First-principles data

At the HSE06 level, a substitutional Ru impurity at the Sn site (Ru_Sn) in rutile tin dioxide (charge 0, spin 1, about D2h symmetry, nucleus: Sn with 6 O at 2.05 to 2.10 Å, 3.7 Å from the atom with the most spin, mean of 4 alike) (remark: the isotropic part lacks core polarization) shows a smallest-magnitude principal value of the ¹¹⁹Sn hyperfine tensor of -19.2 MHz, an A(¹¹⁹Sn) principal value (middle in magnitude) of -19.5 MHz and a largest-magnitude ¹¹⁹Sn A-tensor principal component of -25.8 MHz.

At the HSE06 level, Sn on C's site next to a vacancy of C in C (space group Fd-3m) (charge -1, spin 1/2, about C2h symmetry, nucleus: Sn with 6 C at 2.08 to 2.09 Å, part of the defect, 2.09 Å from the atom with the most spin) (remark: the isotropic part lacks core polarization) shows a smallest-magnitude principal value of the ¹¹⁹Sn hyperfine tensor of 961 MHz, an A(¹¹⁹Sn) principal value (middle in magnitude) of 1011 MHz and a largest-magnitude ¹¹⁹Sn A-tensor principal component of 1015 MHz.